Simulation summary

Calculations on 2H-GaSb with PET-MAD-S 1.6 (machine-learned potential) yield a lowest optical phonon at the zone centre (negative if imaginary) of 49.66 cm⁻¹.
With PET-OMAD-S (machine-learned potential), we obtain for NbTi2W3N6 (P3m1) a lowest optical phonon at the zone centre (negative if imaginary) of 70.91 cm⁻¹.
With SevenNet-l3i5 (machine-learned potential), we obtain for Sr₂AlNbO₆ (P4/mmm, no. 123) a lowest optical phonon at the zone centre (negative if imaginary) of -38.01 cm⁻¹.
With rVV10, we obtain for Pb₂SSe (P4/nmm, no. 129) a lowest optical phonon at the zone centre (negative if imaginary) of 16.42 cm⁻¹.
With PBEsol, we obtain for ScNbO₄ (P4̄m2, no. 115) a lowest optical phonon at the zone centre (negative if imaginary) of -139.8 cm⁻¹ and a mean electronic relative permittivity of 6.862.
Calculations on rutile SnO2 (P42/mnm) (+1.5% uniaxial strain along [001]) with rigid-ion Morse (force field) yield a lowest optical phonon at the zone centre (negative if imaginary) of 171.1 cm⁻¹.
Calculations on Zr₃GeO₈ (P4̄m2, no. 115) with SevenNet-0+D3(BJ) (machine-learned potential) yield a lowest optical phonon at the zone centre (negative if imaginary) of -171.2 cm⁻¹.
With MACE-MPA-0 (machine-learned potential), we obtain for Rh₂CoPtAl₄ (Cmmm, no. 65) a lowest optical phonon at the zone centre (negative if imaginary) of 92.58 cm⁻¹.
With PBE+D3(BJ), we obtain for CdCl₂ (R3̄m, no. 166) (+3% [0001]/[11̄00] shear strain) a lowest optical phonon at the zone centre (negative if imaginary) of 124.4 cm⁻¹.
With PBEsol, we obtain for MgBi (P6̄m2, no. 187) a lowest optical phonon at the zone centre (negative if imaginary) of 112.0 cm⁻¹.
With MACE-MPA-0 (machine-learned potential), we obtain for Cr₃InN (Pm3̄m, no. 221) a lowest optical phonon at the zone centre (negative if imaginary) of 34.09 cm⁻¹.
With PBE, we obtain for PbTiO₃ (R3m, no. 160) a lowest optical phonon at the zone centre (negative if imaginary) of 64.48 cm⁻¹.
Calculations on Rb3Sb2Cl9 (P321) with PET-OMAD-S (machine-learned potential) yield a lowest optical phonon at the zone centre (negative if imaginary) of -29.67 cm⁻¹.
With MACE-MPA-0 (machine-learned potential), we obtain for GeSc2Se2Te2 (Imm2) a lowest optical phonon at the zone centre (negative if imaginary) of -51.19 cm⁻¹.
With CHGNet 0.3.0 (machine-learned potential), we obtain for MgCdZnO3 (P3m1) (-0.75% uniaxial strain along [1-100]) a lowest optical phonon at the zone centre (negative if imaginary) of 68.66 cm⁻¹.
With PET-OMat-S+D3(BJ) (machine-learned potential), we obtain for WMoSe₂Te₂ (P6̄m2, no. 187) a lowest optical phonon at the zone centre (negative if imaginary) of 25.46 cm⁻¹.
With r2SCAN+D4, we obtain for BiSbSTe₂ (R3m, no. 160) a lowest optical phonon at the zone centre (negative if imaginary) of 35.28 cm⁻¹.
With PET-MAD-S 1.6 (machine-learned potential), we obtain for Ga₂AlAs₂Sb (P3m1, no. 156) a lowest optical phonon at the zone centre (negative if imaginary) of 52.29 cm⁻¹.
Calculations on TaNb₂CN₂ (C2, no. 5) with PET-MAD-S 1.6 (machine-learned potential) yield a lowest optical phonon at the zone centre (negative if imaginary) of 215.9 cm⁻¹.
Calculations on Ca2TiSiO6 (P4/mmm) with rigid-ion Morse (force field) yield a lowest optical phonon at the zone centre (negative if imaginary) of -112.3 cm⁻¹.
Calculations on Ba₂TiNbO₆ (P4/mmm, no. 123) with MACE-MPA-0 (machine-learned potential) yield a lowest optical phonon at the zone centre (negative if imaginary) of -98.79 cm⁻¹.
Calculations on NiCuAl4 (P4/mmm) with MACE-MPA-0 (machine-learned potential) yield a lowest optical phonon at the zone centre (negative if imaginary) of 90.61 cm⁻¹.
With MACE-MPA-0 (machine-learned potential), we obtain for Ag2AlBZrO6 (R3m) a lowest optical phonon at the zone centre (negative if imaginary) of -197.2 cm⁻¹.
With MACE-MPA-0 (machine-learned potential), we obtain for hexagonal Y₂O₃ (P3̄m1, no. 164) a lowest optical phonon at the zone centre (negative if imaginary) of 132.0 cm⁻¹.